DFT results

With r²SCAN+rVV10, we obtain for a C atom (in C5O5W; bonded to O and W, and to 3 Co of the surface) of reacted W(CO)6 (split into C5O5W (on Co) and CO (on Co)) on uncovered (0001) face of cobalt (at a coverage of 1.19/nm²) (remark: other products may be lower) a d(C–O) of 1.22 Å, a d(C–W) of 2.16 Å, a shortest C–Co bond length to the surface of 2.00 Å, a longest adsorbate–surface C–Co bond of 2.27 Å and a height above the topmost non-hydrogen atom of the adsorbate-free surface of 1.7 Å.

Calculations on C on O's site next to Sr on Hf's site in monoclinic HfO2 [P21/c] (charge -2, at a 3-fold site of O, C1 symmetry) with r2SCAN yield a d(C–O) at the defect of 1.618 Å and a total spin magnetic moment of 0 μB.

Calculations on a C atom (in C3H2CoNO4; bonded to O and Co; one of 3 alike) of reacted Co(CO)3(NO) (turned into C3HCoNO4 (with H from the slab, on H and Ru)) on Ru(0001) with 1 ML of H in fcc sites (at a coverage of 0.99/nm²) with r²SCAN+rVV10 (remark: other products may be lower) yield a d(C–O) of 1.14 Å, a d(C–Co) of 1.78 Å and a height above the topmost non-hydrogen atom of the adsorbate-free surface of 3.6 Å.

Calculations on a C atom (in C5MoO5; bonded to O and Mo; one of 2 alike) of the adsorbed product of the step Mo(CO)6 → Mo(CO)5* + CO* on uncovered (110) face of molybdenum (at a coverage of 0.89/nm²) with r²SCAN+rVV10 (remark: the product may have lower forms) yield a d(C–O) of 1.14 Å, a d(C–Mo) of 2.04 Å and a height above the topmost non-hydrogen atom of the adsorbate-free surface of 3.8 Å.